First-principles data

K4InI3Br2 (C2/m), +1% uniaxial strain along [010] by GGA-PBEsol => computed direct gap Eg,dir 2.604 eV
ZnGa4P4S (R3m), +1.5% biaxial strain in the (11-20) plane, other dimensions held by GGA-PBEsol => wavenumber of the lowest-lying optical phonon at the Brillouin zone centre (negative if imaginary) 54.97 1/cm, mean clamped-ion dielectric constant 9.901, long-wavelength index of refraction (isotropic average) 3.147
ZnBiS2I (C2/m) by HSE => computed band gap Eg 2.6 eV
SrGa2O4 (P2_1, monoclinic) by GGA-PBEsol => Debye temperature from elastic wave velocities 376.8 K
Si3Se4 (Pbam) by DFT-LDA (remark: doubtful: it relaxed to a cell whose proportions differ from the given one's by over 8%) => wavenumber of the lowest-lying optical phonon at the Brillouin zone centre (negative if imaginary) 47.07 1/cm
W3GeSi2 (P4/mmm, tetragonal) by LAK => electronic density of states near the Fermi level (within about 0.2 eV) 0.898 states/eV per atom
Ca4Mg4Sn3Ge (I4mm, tetragonal) by MACE-MPA-0 (machine-learned potential) => Voigt–Reuss–Hill shear modulus 25.05 GPa, VRH Young's modulus 62.55 GPa, maximum zone-centre phonon frequency ω_max of the modelled cell 258.0 1/cm, energy of mixing ΔE_mix (reference states: CaMgSn and CaMgGe, both in space group P4/nmm) 8.754 meV/atom, Poisson's ratio (Hill) 0.248, speed of sound (longitudinal, polycrystalline) 4.568 km s⁻¹
LiNaAl2S4 (I-4, tetragonal) by HSE => formation energy -1.4 eV atom⁻¹